Calculated properties

We ran PBEsol on HSE06 bands+SOC on AlGaSb₂ (R3m) (pressure: 4 GPa) and found that its one-third of the trace of the electron mobility tensor at 300 K is 2028 cm² V⁻¹ s⁻¹, its 300 K electron mobility parallel to the basal plane is 2249 cm² V⁻¹ s⁻¹ and its electron mobility parallel to c at 300 K is 1586 cm² V⁻¹ s⁻¹. In experiments on Al0.5Ga0.5Sb (alloy, F-43m), the electron mobility is 119 cm²/(V s) (film, 4.1e+17 carriers per cm³, 300 K, Hall mobility, n-type, Te-doped, in the dark).
When Nb4VGe (Amm2) is calculated with HSE06, the theoretical bandgap energy is 0.00 eV.
We ran MACE-MPA-0+D3(BJ) (machine-learned potential) on Mo₃S₃Se₂Te (Cm) (+1.5% (001) biaxial strain, out-of-plane dimension fixed) and found that its strain-induced change in total energy is 6.488 meV/atom and its average in-plane stress (σxx + σyy)/2 (tensile > 0) is 3.324 GPa.
When BaHInSi (P3m1) is calculated with PBEsol, the theoretical min. direct gap is 0.758 eV.